With DFT-LDA, we obtain for Al2TeSe (R3m) a hole effective mass m_h* harmonically averaged over directions of 0.290 m₀.

Calculations on yttrium scandium oxide (YScO3) (R3c) with GGA-PBEsol yield a calculated E_gap of 4.55 eV. In experiments on YScO3 (phase not stated), the band gap is 5.8 eV (film, co-sputtered on Ge).

Calculations on yttrium oxide (Y2O3) (R-3c) with GGA-PBE yield a frequency of the lowest Γ-point optical mode (negative values denote imaginary frequencies) of 143.5 1/cm and a direction-averaged optical dielectric constant of 4.141. In experiments on Y2O3 (Ia-3), the electronic permittivity is 3.64.

Calculations on lithium calcium phosphide (LiCaP) (P-62m) with GGA-PBEsol yield an electron band mass of 0.35 m₀.